Computed values

HSE predicts that Sn_Ga with added H near the a-Al2O3/a-InGa3Zn2O8 interface (2.2 Å from interface 1 on the amorphous InGa3Zn2O8 side) (remark: one site in one model; shallow levels aren't counted) has a lowest-formation-energy charge state across the whole amorphous InGa3Zn2O8 band gap of 2 e.
LDA gives Sr-substituted polar orthorhombic Hf0.5Zr0.5O2 with Sr on 3.12% of cation sites and 1.56% of the O sites vacant to compensate it ((001) thin film under +1% biaxial strain, one quasirandom Zr16Hf15SrO63 supercell) (remark: not checked against measurements) a mean static k value at fixed strain of 23.9, an out-of-plane static dielectric constant at fixed strain of 24.7, a mean high-frequency relative permittivity of 5.27, a low-frequency dielectric constant along [100], the long axis, at constant strain of 21.1, a clamped static relative permittivity along b of 26.0 and a low-frequency dielectric constant along [001], the polar axis, at constant strain of 24.7.
r2SCAN ΔSCF on r2SCAN+rVV10 geometries gives a C atom (bonded to 3 H and C, and to Ti of the surface; one of 2 alike) of intact adsorbed GaEt3 on bare (001) surface of C54-TiSi2 (coverage = 0.64/nm2) (remark: its lab check passed, but had no case like this; the thin slab distorts; the surface is metastable, as it has a lower form; at best metastable, as a reacted form is lower) a C 1s binding energy (referenced to the Fermi level, calibrated to one measured line) of 285.00 eV.
r²SCAN gives interstitial H in amorphous In-Ga oxide (In:Ga = 3:1) (remark: a learned potential made the glass; not checked against measurements; the RPA puts such levels lower in energy; some of its traps are shallow in r2SCAN, and may ionise in a larger cell) a spread (σ) between samples of the ε(+1/-1) level, each charge at its own most stable site of 0.11 eV.
r2SCAN+rVV10//rev-vdW-DF2 predicts that Hdmap adsorbed on Al/Ni-terminated NiAl(110) (Hdmap: 1-dimethylamino-2-propanol) (remark: the same calculation in rev-vdW-DF2 missed its lab check) has a ΔE_ads (negative for stable adsorption) of -1.21 eV and a reaction energy of formation from gaseous CH4, H2O, NH3 and H2 of 3.87 eV.
HSE06 on r2SCAN geometries gives an O atom (bonded to 1 In, 1 Ga and 2 Zn; 2.83 Å from the defect) at an O vacancy (charge +2; the missing O was bonded to 1 In, 2 Ga and 1 Zn; nearest metals Ga at 1.9 Å, Ga at 2.0 Å, Zn at 2.1 Å, In at 2.5 Å and Zn at 3.7 Å) in underdense amorphous InGaZnO4 of density 5.24 g/cm³ (remark: such values missed their lab check; a learned potential made the glass; includes a lasting rearrangement of the glass) a C_Q (e²qQ/h) of ¹⁷O of -3.76 MHz.
ωB97X-D3(BJ) predicts that gaseous TaOF2⁺ (singlet, cation of: difluorooxotantalum) has a vibrational zero-point energy of 0.207 eV.
HSE06 ΔSCF on r2SCAN geometries gives an O atom (neighbours Ga at 1.86 Å (which has 4 O), Zn at 1.97 Å (4 O), In at 2.14 Å (5 O); 2.59 Å from the defect) at an O vacancy holding two H (charge 0; as two H on metals; the missing O was bonded to 1 In, 1 Ga and 2 Zn; nearest metals Zn at 1.7 Å, Ga at 1.9 Å, Zn at 2.3 Å, In at 2.4 Å and Zn at 3.5 Å) in amorphous In-Ga-Zn-O (In:Ga:Zn = 1:3:2) (remark: not checked against measurements; a learned potential made the glass) an O 1s core-level binding energy shift relative to the O average in the defect-free film of -0.09 eV.
harmonic transition-state theory on optB88-vdW//rev-vdW-DF2 predicts that SiHOC(CH3)(CHC(CH3)(O))* → SiOC(CH3)(CHC(CH3)(O))* + H* on Mo(321) (remark: the same calculation in rev-vdW-DF2 missed its lab check on barriers) has a base-10 logarithm of the forward reaction rate constant in s⁻¹ at 200 °C of 12.9, a base-10 logarithm of the forward reaction rate constant in s⁻¹ at 300 °C of 13.0, a base-10 logarithm of the forward reaction rate constant in s⁻¹ at 400 °C of 13.0 and a log₁₀(k_−1/s⁻¹), reverse step, per site with θ = 1 for each reacting adsorbate, T = 300 °C of 6.9.
rev-vdW-DF2 predicts that As in place of one Al atom in the top plane of the Al(111) surface (remark: this method missed its lab check on pure metals) has a substitution energy E_sub with AsH3 gas minus 3/2 H2 as the As reservoir and solid Al as the Al reservoir of -0.85 eV and an energy change on moving the impurity to this site from an equivalent site 4.7 Å below the surface of -0.45 eV.
r²SCAN gives interstitial H near the interface of HfO2/SiO2 on Si(001) (1.0 Å into the Si from interface 1, the upper (001) face of Si against SiO2, bonded to 2 Si at charge +1, bonded to 1 Si at charge -1) (remark: one site in one model; shallow levels aren't counted; probably a metastable form; its depth differs with its charge) an energetically favored charge state with EF at the VBM of silicon of 1 e and a q(EF = EC), Si of -1 e.
PW6B95-D3(BJ)//ωB97X-D3(BJ) predicts that the product complex of the gas-phase protolysis PtCl2(CO)2 + HCOOH → Pt(HCOO)Cl(CO)2 + HCl (singlet) (remark: not checked against measurements) has an enthalpy change from the free reactants at 298 K of 16.2 kJ mol⁻¹.
HSE gives an O vacancy (charge +1; the missing O was bonded to 3 Ga; nearest metals Ga at 1.8 Å, Ga at 1.8 Å, Ga at 2.0 Å, Ga at 3.3 Å and Ga at 3.5 Å) in a-InGaO (In:Ga = 1:5) (remark: not checked against measurements; a learned potential made the glass) an energy relative to the average of the two neighboring charge states (positive if this form is never stable) of 0.64 eV.
LC-ωPBE-D3(BJ)/SMD//B3LYP-D4 gives the reaction H2O + SiF3(SiH2OH) → SiHF3 + SiH2(OH)2 in aqueous solution (non-ionized species at 1 mol·L⁻¹ in pure water, solvent not modeled explicitly) (remark: checked against only a few measurements) a Gibbs free energy of reaction at 25 °C of -115.0 kJ mol⁻¹.
r2SCAN on r2SCAN+rVV10 geometries gives a vacant O site at the 180° domain wall lying in the (100) plane of the polar o-phase (Pca2₁) of Hf0.5Zr0.5O2 (for a defect in the +2 charge state on the 4-fold oxygen site at (0.25, 0.25, 0.25) of the nonpolar parent cell, one per 51 Å² of wall, cation layers alternating along c, tetragonal distortion unreversed, polar layers in registry, wall advancing without O leaving its cation tetrahedron) (remark: not checked against measurements; the periodic cell distorts the wall's potential step; the wall slides freely from some places; the fixed cell favours places midway through a step; depends on the cell's width; uncorrected for its images' field, which can attract the wall) an overall energy barrier for the domain wall to pass the defect, easier direction of 0.826 eV and an overall migration barrier of the domain wall past the defect in the harder direction of 0.871 eV.
optB88-vdW//rev-vdW-DF2 gives Al–F bond cleavage (Al(N(CH3)2)3F* → Al(N(CH3)2)3* + F*) on the Al termination of γ-TiAl(110) (remark: this method puts whole depositions too far uphill) an energy of reaction with all species adsorbed separately of 0.30 eV.